Simulation summary

Formula	Symmetry	Case	Method	Remark	Result	observed
OsO4	I-42m	at 8 GPa	HSE06+D3	-	lattice constant a 4.068 Å; lattice constant c 7.658 Å; density 6.662 g/cm³; change in volume -28.51 %	OsO4 (monoclinic, C2/c) at ambient pressure: density 4.906 g/cm³ (295 K)
K4Pb2S2TeSe	Pm	-	r2SCAN	-	hole mass (harmonic mean over directions) 0.794 m_e; highest zone-centre vibration of the computed cell 289.4 cm⁻¹; energy of mixing from K2PbSSe and K2PbSTe in the P21/m structure 2.169 meV/atom	-
Hf2C	P-31m	-	SOGGA11	-	formation energy -0.80 eV per atom	-
tetragonal B$_2$CS	I-42d	-	GLLB-SC	-	mean electron effective mass 0.37 electron masses	-
monoclinic N$_6$Zn	P2$_1$/c	(100)-plane biaxial strain: +0.5%	r2SCAN+D3(BJ)	-	volume 13.6 Å³ per atom	-
monoclinic FSeZn	C2	-	PBEsol	-	lowest optical phonon at the zone centre (negative if imaginary) 46.91 cm⁻¹	-
InGa4As2Sb3	Imm2	-	r2SCAN	-	longest distance from As to its first shell of neighbours 2.656 Å	-
rhombohedral MgPb$_4$S$_4$Se	R-3m	-	PBE0	-	calculated smallest direct gap 1.599 eV	-
cubic magnesium telluride	Fm-3m	-	PET-OMAD-S (machine-learned potential)	-	Poisson's ratio (Hill average) 0.255; longitudinal speed of sound in a polycrystal 4.372 km/s; transverse speed of sound in a polycrystal 2.509 km/s; elastic Debye temperature 281.0 K	-
monoclinic AgAsCa$_4$	P2/m	-	r2SCAN+SOC	-	calculated band gap 0.00 eV	-
trigonal carborundum	P3m1	-	r2SCAN	-	calculated band gap 2.11 eV	SiC (3C): band gap 2.3 eV (indirect; same value listed for 0 K and room temperature)
hexagonal AlC$_2$PV$_4$	P-6m2	-	PET-OMAD-S (machine-learned potential)	-	volume 11.3 Å³ per atom	-
trigonal magnesium metaphosphate	P-31m	keeping the MgAs$_2$O$_6$ lattice	r2SCAN	without LO-TO splitting	highest zone-center phonon frequency 812 cm⁻¹	-
monoclinic AsCd$_2$P$_2$SbSn$_2$	C2	-	B3LYP+SOC	-	calculated band gap 0.44 eV	-
monoclinic Cs$_2$GeH$_6$Si	Pm	-	SCAN+rVV10	-	volume 20.5 Å³ per atom	-
monoclinic ordered In$_{0.2}$Al$_{0.8}$Sb	Cm	-	OFR2	-	volume 30.1 Å³ per atom	-
monoclinic Br$_3$ClCsInRb$_2$	Pm	(001)-plane biaxial strain: +1.6%	r2SCAN	without LO-TO splitting	highest zone-center phonon frequency 133 cm⁻¹	-
Sc2RuCd2	I4/mmm	-	r2SCAN	-	density 7.089 g/cm³; mean distance to the nearest neighbour 2.845 Å; lattice constant a 3.270 Å; lattice constant c 18.21 Å; mean distance from the Cd site to its 14 nearest neighbours 3.218 Å	-
BeZn2CdSe4	P-42m	-	PET-OMAD-S+D3(BJ) (machine-learned potential)	-	transverse speed of sound in a polycrystal 2.230 km/s; elastic Debye temperature 267.4 K	-
monoclinic Cd$_5$MgS$_4$SeTe	Cm	-	HSE06	-	calculated band gap 1.56 eV	-
cubic barium aluminum niobate	Fm-3m	-	r2SCAN+D3(BJ)-ATM	-	volume 12.6 Å³ per atom	-
CaPdPtGa2	I-4m2	-	PET-OMat-S (machine-learned potential)	-	bulk modulus 81 GPa	-
tetragonal AgAl$_3$Co$_2$	P4/mmm	-	PBEsol	-	density of states within about 0.2 eV of the Fermi level 0.515 states/eV per atom; shear modulus (Hill average) 67.73 GPa; Young's modulus (Hill average) 176.7 GPa; elastic constant C11 262.9 GPa; elastic constant C12 90.91 GPa; elastic constant C13 129.1 GPa	-
monoclinic SbScSe$_3$	P2$_1$/m	-	PET-OMAD-S (machine-learned potential)	-	formation energy -0.95 eV per atom	-
monoclinic AuIn$_2$	C2/c	-	r2SCAN	-	density of states within about 0.2 eV of the Fermi level 0.350 states/eV per atom	-
Cd2Zn5STe6	R3m	-	r2SCAN	-	formation energy -0.56 eV per atom	-
trigonal Au$_2$LaMgZn$_2$	P-3m1	-	r2SCAN	-	formation energy -0.61 eV per atom	-
orthorhombic Hf$_3$Mo	Immm	-	r2SCAN	-	density 12.86 g/cm³; mean distance to the nearest neighbour 2.793 Å; lattice constant a 3.395 Å; lattice constant b 4.860 Å; lattice constant c 9.885 Å; mean distance from the Hf site to its 14 nearest neighbours 3.200 Å	-
alpha-perfluoromethane	C2/c	at p = 2 GPa	rVV10	without LO-TO splitting	highest zone-center phonon frequency 1219 cm⁻¹	-
rhombohedral CdHg$_3$MgS$_5$	R3m	-	HSE06	-	volume 25.2 Å³ per atom	-
monoclinic ordered Ba$_{0.5}$Ca$_{0.5}$As$_6$	Pm	-	r2SCAN	-	volume 24.8 Å³ per atom	-
rutile GeO2	P42/mnm	+0.8% uniaxial strain along [110]	r2SCAN	-	lattice constant a 4.434 Å; lattice constant c 2.870 Å; density 6.158 g/cm³; mean distance to the nearest neighbour 1.881 Å; shortest distance from Ge to its first shell of neighbours 1.878 Å; longest distance from Ge to its first shell of neighbours 1.927 Å	unstrained GeO2 (rutile type, P42/mnm): a = 4.397, c = 2.862 Å; unstrained GeO2 (tetragonal, P42/mnm): density 6.239 g/cm³ (298 K)